{"compound": "Pd5Pt4Ge4", "space_group": "P-1", "method": "r²SCAN", "density of states within about 0.4 eV of the Fermi energy [states/eV per atom]": 0.321}
{"compound": "NiRh2Ru7", "space_group": "P3m1", "method": "PBEsol", "density of states within about 0.4 eV of the Fermi energy [states/eV per atom]": 1.029, "polycrystalline shear modulus in the Voigt-Reuss-Hill approximation [GPa]": 171.2, "Young's modulus E in the Hill approximation [GPa]": 435.9, "c11 [GPa]": 577.2, "c12 [GPa]": 198.2, "c13 [GPa]": 178.8}
{"compound": "Ru2ZrGe2", "space_group": "I4/mmm", "method": "PBEsol", "density of states within about 0.4 eV of the Fermi energy [states/eV per atom]": 0.512, "polycrystalline shear modulus in the Voigt-Reuss-Hill approximation [GPa]": 57.25, "Young's modulus E in the Hill approximation [GPa]": 155.6, "c11 [GPa]": 242.4, "c12 [GPa]": 146.5, "c13 [GPa]": 149.1}
{"compound": "Zr4Ta4Se15S", "space_group": "P3m1", "method": "r2SCAN+D3(BJ)", "density of states within about 0.4 eV of the Fermi energy [states/eV per atom]": 0.355}
{"compound": "Al7Cu2Y2Ca", "space_group": "R-3m", "system": "substitutional Cd on the Al site (Cd_Al) (6-fold site), 1 in every 28 substituted", "method": "r²SCAN", "density of states within about 0.4 eV of the Fermi energy [states/eV per atom]": 0.373}
{"compound": "Ga3Ni9BC2", "space_group": "P-3m1", "method": "r2SCAN+rVV10", "density of states within about 0.4 eV of the Fermi energy [states/eV per atom]": 0.511}
{"compound": "AuNi8La3", "space_group": "Cm", "method": "v2-sregTM", "density of states within about 0.4 eV of the Fermi energy [states/eV per atom]": 0.662}
{"compound": "ordered Fe3Ga0.5Al0.5", "space_group": "P4/mmm", "system": "substitutional Pb on the Al site (Pb_Al), 1 in every 4 substituted", "method": "LDA", "density of states within about 0.4 eV of the Fermi energy [states/eV per atom]": 0.830, "spin polarization P close to the Fermi level [%]": -32.04, "total spin moment ms of the cell [μB]": 54.52, "largest local spin magnetic moment μ_spin [μB]": 2.295}
{"compound": "Rh3Mg3Ge", "space_group": "R-3m", "method": "r2SCAN+rVV10", "density of states within about 0.4 eV of the Fermi energy [states/eV per atom]": 0.200}
{"compound": "Sn2AlZr5", "space_group": "C2/c", "system": "neutral Zr on the Sn site (Zr_Sn), calculated in a cell of 32 atoms", "method": "r2SCAN+SOC", "density of states within about 0.4 eV of the Fermi energy [states/eV per atom]": 0.891}
{"compound": "Yb3Co", "space_group": "Pnma", "method": "TM", "density of states within about 0.4 eV of the Fermi energy [states/eV per atom]": 0.704}
{"compound": "NiBa2O4", "space_group": "I4/mmm", "system": "neutral Ba self-interstitial (Ba_i), calculated in a cell of 35 atoms", "method": "r2SCAN+rVV10", "density of states within about 0.4 eV of the Fermi energy [states/eV per atom]": 0.432}
{"compound": "Al3Co2Mn", "space_group": "P4/mmm", "system": "neutral Al vacancy defect (Vac_Al) (14-fold site), calculated in a cell of 24 atoms", "method": "LDA", "density of states within about 0.4 eV of the Fermi energy [states/eV per atom]": 0.582, "spin polarization P close to the Fermi level [%]": -22.03, "total spin moment ms of the cell [μB]": 8.501, "largest local spin magnetic moment μ_spin [μB]": 2.129}
{"compound": "ScNbAs", "space_group": "P4/nmm", "system": "Zr substituting for Sc, 1 in 8", "method": "PBEsol", "density of states within about 0.4 eV of the Fermi energy [states/eV per atom]": 0.569}
{"compound": "BiAu2Sr2", "space_group": "P4/mbm", "method": "HSEsol+SOC", "density of states within about 0.4 eV of the Fermi energy [states/eV per atom]": 0.422}
{"compound": "ordered Hf0.5Ti0.5Pd2", "space_group": "Cmmm", "method": "PBEsol", "remark": "doubtful: it relaxed to a cell whose proportions differ from the given one's by over 8%", "density of states within about 0.4 eV of the Fermi energy [states/eV per atom]": 0.625, "mixing energy relative to TiPd2 and HfPd2 in the I4/mmm structure [meV atom⁻¹]": 13.14}
{"compound": "Zr4C2SbAs", "space_group": "P-6m2", "system": "substitutional Zn on the As site (Zn_As), 1 in every 4 substituted", "method": "r²SCAN", "density of states within about 0.4 eV of the Fermi energy [states/eV per atom]": 0.468}
{"compound": "Sn2GaZr5", "space_group": "C2/c", "system": "neutral Zr on the Sn site (Zr_Sn), calculated in a cell of 32 atoms", "method": "r²SCAN", "density of states within about 0.4 eV of the Fermi energy [states/eV per atom]": 0.875}
{"compound": "La12AsPS10", "space_group": "C2/m", "method": "MVS", "density of states within about 0.4 eV of the Fermi energy [states/eV per atom]": 0.474}
{"compound": "Zr7C3N4", "space_group": "Cm", "system": "neutral C vacancy defect (Vac_C) (site 2 of 3), calculated in a cell of 42 atoms", "method": "HSE06", "density of states within about 0.4 eV of the Fermi energy [states/eV per atom]": 0.222}
{"compound": "Mo3NbS3Se5", "space_group": "Cm", "system": "neutral Mo vacancy defect (Vac_Mo) (next to 2 S and 4 Se), calculated in a cell of 24 atoms", "method": "r2SCAN+rVV10", "density of states within about 0.4 eV of the Fermi energy [states/eV per atom]": 0.452}
{"compound": "Co7Ti4Ge6", "space_group": "Im-3m", "system": "substitutional Ni on the Ti site (Ni_Ti), x_Ni = 12.5%", "method": "r²SCAN", "density of states within about 0.4 eV of the Fermi energy [states/eV per atom]": 0.576}
{"compound": "GaCa5Ge2", "space_group": "I4/mcm", "system": "substitutional In on the Ge site (In_Ge), 1 in every 8 substituted", "method": "PBEsol", "density of states within about 0.4 eV of the Fermi energy [states/eV per atom]": 0.669}
{"compound": "Co4LaCa", "space_group": "F-43m", "method": "SOGGA", "density of states within about 0.4 eV of the Fermi energy [states/eV per atom]": 1.369, "spin polarization P close to the Fermi level [%]": -52.56, "largest local spin magnetic moment μ_spin [μB]": 0.916}
{"compound": "Al6CoRh2Ru3", "space_group": "Immm", "system": "neutral Rh vacancy defect (Vac_Rh), calculated in a cell of 24 atoms", "method": "r2SCAN+rVV10", "density of states within about 0.4 eV of the Fermi energy [states/eV per atom]": 0.346}
{"compound": "Al4CuRu", "space_group": "I4/mmm", "system": "neutral Al vacancy defect (Vac_Al), calculated in a cell of 24 atoms", "method": "r²SCAN", "density of states within about 0.4 eV of the Fermi energy [states/eV per atom]": 0.407}
{"compound": "Sn2NbZrS8", "space_group": "Pm", "method": "HSE12s", "density of states within about 0.4 eV of the Fermi energy [states/eV per atom]": 0.188}
{"compound": "Ru3Rh", "space_group": "P-6m2", "system": "Ag substituting for Ru (site 3 of 5), 2.78% Ag", "method": "r²SCAN", "density of states within about 0.4 eV of the Fermi energy [states/eV per atom]": 0.938}
{"compound": "Pd9Ta2Te", "space_group": "P4/mmm", "system": "substitutional vanadium on the Ta site, 1 in every 4 substituted", "method": "r2SCAN+D3(BJ)", "density of states within about 0.4 eV of the Fermi energy [states/eV per atom]": 0.415, "spin polarization P close to the Fermi level [%]": 21.18, "total spin moment ms of the cell [μB]": 1.966, "largest local spin magnetic moment μ_spin [μB]": 1.876}
{"compound": "AlGa5N3P3", "space_group": "Cm", "system": "neutral Ga vacancy defect (Vac_Ga) (next to 1 N), calculated in a cell of 36 atoms", "method": "PBEsol", "density of states within about 0.4 eV of the Fermi energy [states/eV per atom]": 0.162}
{"compound": "ZrTi3Pd12", "space_group": "P4/mmm", "system": "neutral Zr-on-Pd antisite (site 1 of 5), 32-atom cell", "method": "r²SCAN", "density of states within about 0.4 eV of the Fermi energy [states/eV per atom]": 0.435}
{"compound": "Ta2TiZrSi8", "space_group": "Amm2", "system": "neutral Ta vacancy defect (Vac_Ta), calculated in a cell of 36 atoms", "method": "r²SCAN", "density of states within about 0.4 eV of the Fermi energy [states/eV per atom]": 0.295}